Simulation summary

Nb2Fe3Co (space group R-3m) / PBEsol / volume 12.5 A^3/atom